DFT results

Q: What does DFT (r2SCAN) give for the intermetallic Ta5Pt(100) surface (space group #12) (14.4 Å film)?
A: The density of states within about 0.2 eV of the Fermi level is 0.918 states/eV per atom.

Q: What does DFT (LDA) give for Mg6CdZnS8 (space group P4/mmm)?
A: The calculated gap between filled and empty levels is 0.000 eV.

Q: What does DFT (PBEsol) give for a neutral Bi-on-Ta antisite (Bi_Ta) in BiTaO4 (bismuth tantalate) (space group #30) (24-atom cell, from the pure elements)?
A: The formation energy is 7.2 eV.

Q: What does hybrid DFT (HSE06) give for the intermetallic FePt2(001) surface (space group #139) (5.7 Å film)?
A: The calculated band gap is 0.0 eV.